Computed values

## SnSSe, fluorine on the sulfur site in a sheet, 8.33% F doping
DFT-LDA results
remark: doubtful
workfunction: 5.53 eV